Formula & Symmetry & Functional & Formation energy [eV atom⁻¹] \\
\hline
Ag1 La1 Zn2 & F$\bar{4}$3m & HSE06 hybrid DFT & -0.26 \\